Relaxed structures from a DFT study of these cases:
- HfCl4 adsorbed on a full inhibitor layer of aniline (bound by aniline → C6H6N* + ½ H2; 3.3 per nm²) on bare Ru(10-10)
- the reaction [C6H5N]H* + HfCl4 → [C6H5N]HfCl3* + HCl at a full inhibitor layer of aniline (bound by aniline → C6H6N* + ½ H2; 3.3 per nm²) on bare Ru(10-10)
- the reaction HfCl4 → HfCl3* + Cl* at a full inhibitor layer of aniline (bound by aniline → C6H6N* + ½ H2; 3.3 per nm²) on bare Ru(10-10)
- HfCl4 adsorbed on a full inhibitor layer of aniline (bound by aniline → C6H6N* + ½ H2; 3.3 per nm²), less one molecule per cell, on bare Ru(10-10)
- the reaction HfCl4 → HfCl3* + Cl* at a full inhibitor layer of aniline (bound by aniline → C6H6N* + ½ H2; 3.3 per nm²), less one molecule per cell, on bare Ru(10-10)

They can include metastable forms and reference structures, such as a clean host or a free molecule. Learned potentials proposed many of the starting structures, and made any amorphous part.

A slab (C12Cl4H12HfN2Ru64, net moment 0.3 μB), relaxed in r2SCAN+rVV10 with the first 32 atoms held:
95
Lattice="10.788 0 0 -5.394 8.5036 0 0 0 27.5" pbc="T T F"
Ru 0 1.063 6
Ru 2.697 1.063 6
Ru 5.394 1.063 6
Ru 8.091 1.063 6
Ru -2.697 5.315 6
Ru 0 5.315 6
Ru 2.697 5.315 6
Ru 5.394 5.315 6
Ru -1.349 3.189 6.779
Ru 1.349 3.189 6.779
Ru 4.046 3.189 6.779
Ru 6.743 3.189 6.779
Ru -4.045 7.441 6.779
Ru -1.348 7.441 6.779
Ru 1.349 7.441 6.779
Ru 4.046 7.441 6.779
Ru 1.349 1.063 8.336
Ru 4.045 1.063 8.336
Ru 6.743 1.063 8.336
Ru 9.44 1.063 8.336
Ru -1.349 5.315 8.336
Ru 1.349 5.315 8.336
Ru 4.046 5.315 8.336
Ru 6.743 5.315 8.336
Ru 0 3.189 9.114
Ru 2.697 3.189 9.114
Ru 5.394 3.189 9.114
Ru 8.091 3.189 9.114
Ru -2.697 7.441 9.114
Ru 0 7.441 9.114
Ru 2.697 7.441 9.114
Ru 5.394 7.441 9.114
Ru -0.008 1.071 10.717
Ru 2.689 1.066 10.7
Ru 5.39 1.067 10.694
Ru 8.098 1.065 10.704
Ru -2.696 5.31 10.713
Ru -0.001 5.313 10.707
Ru 2.699 5.305 10.706
Ru 5.399 5.314 10.703
Ru -1.344 3.189 11.485
Ru 1.353 3.213 11.502
Ru 4.044 3.203 11.479
Ru 6.751 3.188 11.451
Ru -4.051 7.438 11.459
Ru -1.353 7.437 11.467
Ru 1.349 7.426 11.462
Ru 4.042 7.426 11.48
Ru 1.375 1.033 12.975
Ru 9.436 1.045 12.972
Ru 4.01 1.076 12.957
Ru 6.721 1.057 12.955
Ru -1.326 5.307 12.983
Ru 4.131 5.334 13.017
Ru 6.803 5.329 12.971
Ru 1.333 5.337 13.07
Ru 5.411 3.157 13.719
Ru -2.675 7.416 13.711
Ru -0.064 7.537 13.696
Ru 2.646 7.484 13.714
Ru -0.009 3.146 13.778
Ru 2.701 3.188 13.812
Ru 8.083 3.156 13.759
Ru 5.416 7.465 13.777
N 2.06 5.981 14.996
C 4.398 5.233 15.213
C 2.982 4.976 15.335
C 5.298 4.135 15.592
H 4.706 6.218 15.568
H 1.333 6.118 15.695
H 8.095 0.144 15.753
C 10.068 1.067 15.762
C 0.015 2.294 15.771
C 7.979 2.333 15.814
C 4.765 2.82 15.792
C -2.102 3.573 15.832
C -0.656 3.56 15.823
Cl -1.346 7.406 15.779
N 5.347 8.341 15.84
C 8.684 1.07 15.852
C 3.334 2.639 15.896
C 2.505 3.781 15.909
H -4.431 8.474 15.946
H 6.243 4.42 16.033
H 5.348 2.03 16.246
H 1.01 2.165 16.157
H 6.973 2.317 16.185
H -0.167 4.433 16.242
H -2.583 4.471 16.203
H 2.979 1.7 16.309
H 1.542 3.803 16.379
Hf 4.36 8.092 17.737
Cl 2.286 7.073 18.084
Cl 5.945 6.503 18.36
Cl -0.688 1.339 19.204

A slab (C12Cl4H12HfN2Ru64, net moment 0.2 μB), relaxed in r2SCAN+rVV10 with the first 32 atoms held:
95
Lattice="10.788 0 0 -5.394 8.5036 0 0 0 27.5" pbc="T T F"
Ru 0 1.063 6
Ru 2.697 1.063 6
Ru 5.394 1.063 6
Ru 8.091 1.063 6
Ru -2.697 5.315 6
Ru 0 5.315 6
Ru 2.697 5.315 6
Ru 5.394 5.315 6
Ru -1.349 3.189 6.779
Ru 1.349 3.189 6.779
Ru 4.046 3.189 6.779
Ru 6.743 3.189 6.779
Ru -4.045 7.441 6.779
Ru -1.348 7.441 6.779
Ru 1.349 7.441 6.779
Ru 4.046 7.441 6.779
Ru 1.349 1.063 8.336
Ru 4.045 1.063 8.336
Ru 6.743 1.063 8.336
Ru 9.44 1.063 8.336
Ru -1.349 5.315 8.336
Ru 1.349 5.315 8.336
Ru 4.046 5.315 8.336
Ru 6.743 5.315 8.336
Ru 0 3.189 9.114
Ru 2.697 3.189 9.114
Ru 5.394 3.189 9.114
Ru 8.091 3.189 9.114
Ru -2.697 7.441 9.114
Ru 0 7.441 9.114
Ru 2.697 7.441 9.114
Ru 5.394 7.441 9.114
Ru -0.009 1.058 10.723
Ru 2.693 1.065 10.704
Ru 5.397 1.066 10.707
Ru 8.098 1.06 10.712
Ru -2.701 5.313 10.706
Ru 0.002 5.31 10.702
Ru 2.702 5.32 10.71
Ru 5.389 5.316 10.709
Ru 6.748 3.189 11.437
Ru -1.345 3.173 11.486
Ru 1.353 3.187 11.453
Ru 4.042 3.204 11.486
Ru -4.056 7.445 11.458
Ru -1.349 7.443 11.461
Ru 1.354 7.437 11.453
Ru 4.044 7.439 11.522
Ru 1.391 1.047 12.972
Ru 6.718 1.036 12.957
Ru 4.019 1.063 12.966
Ru -1.325 5.321 12.961
Ru 1.308 5.325 12.963
Ru 6.778 5.343 12.951
Ru 9.404 1.045 13.106
Ru 4.103 5.332 13.082
Ru 5.42 3.13 13.706
Ru 0.019 3.186 13.747
Ru 8.076 3.246 13.72
Ru -2.661 7.427 13.712
Ru -0.039 7.464 13.707
Ru 2.685 3.221 13.769
Ru 2.639 7.389 13.767
Ru 5.432 7.465 13.807
C 4.729 5.271 15.32
H 8.079 0.327 15.503
C 8.714 1.215 15.467
C -0.673 1.147 15.558
C 5.459 4.048 15.611
C 3.337 5.314 15.569
H 5.3 6.164 15.575
C 0.073 2.364 15.732
C 8.015 2.453 15.694
C 3.32 2.831 15.816
C 4.763 2.821 15.797
C -0.602 3.628 15.788
C -2.045 3.67 15.789
C 2.627 4.085 15.766
N 2.739 6.549 15.777
Cl -1.361 7.433 15.765
N 5.293 8.386 15.774
H 6.434 4.199 16.043
H 1.763 6.427 16.045
H 7.04 2.348 16.134
H -4.527 8.493 16.078
H 5.248 1.96 16.243
H 1.042 2.246 16.186
H 1.653 4.179 16.216
H -0.107 4.492 16.215
H -2.506 4.563 16.195
H 2.844 1.969 16.27
Hf 3.827 7.83 17.388
Cl 1.61 8.359 18.008
Cl 4.539 5.945 18.542
Cl -0.528 0.972 18.72

A slab (C12H12N2Ru64), relaxed in r2SCAN+rVV10 with the first 32 atoms held:
90
Lattice="10.788 0 0 -5.394 8.5036 0 0 0 25" pbc="T T F"
Ru 0 1.063 6
Ru 2.697 1.063 6
Ru 5.394 1.063 6
Ru 8.091 1.063 6
Ru -2.697 5.315 6
Ru 0 5.315 6
Ru 2.697 5.315 6
Ru 5.394 5.315 6
Ru -1.349 3.189 6.779
Ru 1.349 3.189 6.779
Ru 4.046 3.189 6.779
Ru 6.743 3.189 6.779
Ru -4.045 7.441 6.779
Ru -1.348 7.441 6.779
Ru 1.349 7.441 6.779
Ru 4.046 7.441 6.779
Ru 1.349 1.063 8.336
Ru 4.045 1.063 8.336
Ru 6.743 1.063 8.336
Ru 9.44 1.063 8.336
Ru -1.349 5.315 8.336
Ru 1.349 5.315 8.336
Ru 4.046 5.315 8.336
Ru 6.743 5.315 8.336
Ru 0 3.189 9.114
Ru 2.697 3.189 9.114
Ru 5.394 3.189 9.114
Ru 8.091 3.189 9.114
Ru -2.697 7.441 9.114
Ru 0 7.441 9.114
Ru 2.697 7.441 9.114
Ru 5.394 7.441 9.114
Ru -0.004 1.066 10.705
Ru 2.689 1.072 10.713
Ru 5.399 1.072 10.698
Ru 8.105 1.065 10.708
Ru -2.701 5.306 10.698
Ru 0.008 5.305 10.713
Ru 2.701 5.311 10.706
Ru 5.38 5.312 10.708
Ru 6.743 3.189 11.441
Ru -1.348 7.441 11.446
Ru -1.339 3.172 11.493
Ru 1.348 3.189 11.469
Ru 4.036 3.206 11.494
Ru -4.057 7.438 11.455
Ru 1.36 7.444 11.454
Ru 4.046 7.441 11.49
Ru 1.385 1.054 12.978
Ru 4.022 1.053 12.99
Ru 6.688 1.057 12.962
Ru -1.325 5.325 12.99
Ru 1.312 5.324 12.977
Ru 6.797 5.322 12.962
Ru 9.396 1.025 13.054
Ru 4.089 5.352 13.055
Ru -2.649 7.419 13.647
Ru -0.048 7.462 13.646
Ru 5.406 3.186 13.717
Ru 8.079 3.191 13.716
Ru 0.009 3.16 13.791
Ru 2.688 3.218 13.792
Ru 5.49 7.418 13.788
Ru 2.6 7.463 13.787
C 8.93 0.973 15.277
C 4.555 5.405 15.277
H 8.508 0.02 15.618
C -0.455 1.073 15.557
C 8.088 2.139 15.569
C 5.396 4.239 15.57
C 3.152 5.305 15.555
N 2.393 6.422 15.564
H 4.977 6.359 15.619
N -5.09 8.461 15.566
H 1.265 0.17 15.826
C 0.113 2.356 15.823
C 4.816 2.96 15.814
C -2.12 3.418 15.814
C 2.583 4.023 15.822
H 1.433 6.21 15.824
H 7.102 1.916 15.943
C 3.374 2.838 15.852
C -0.679 3.54 15.856
H 6.382 4.461 15.947
H 2.97 1.93 16.287
H 5.381 2.183 16.314
H 1.096 2.326 16.258
H 1.601 4.055 16.258
H 8.102 4.196 16.31
H -0.275 4.448 16.291
